DFT results

hexagonal BN, lithium at the boron position (Li_B) by DD-RSH-CAM => d_min(Li–N), q = 0 1.93 Å, Li off-site displacement, q = 0 1.20 Å, d_min(Li–N), q = -1 1.79 Å, Li off-site displacement, q = -1 1.06 Å, d_min(Li–N), q = -2 1.74 Å, Li off-site displacement, q = -2 0.83 Å
wurtzite AlN, lithium at the aluminum position (Li_Al) by DD-RSH-CAM => d_min(Li–N), q = -2 2.03 Å, Li off-site displacement, q = -2 0.02 Å